Simulation summary

According to GFN1-xTB (tight binding), CuPt-ordered In0.5Ga0.5P in #160 (uniaxial strain ε = +1% along [0001]) has a ΔE vs. the undeformed cell of 0.844 meV atom⁻¹ and an applied uniaxial stress (σ > 0 for tension) of 1.126 GPa. According to LDA, ordered GeS0.25Se0.75 in #6 (-3% biaxial strain parallel to (001), zero out-of-plane strain) has a ΔE vs. the undeformed cell of 16.06 meV atom⁻¹ and a mean in-plane stress σ∥ (positive = tensile) of -3.991 GPa.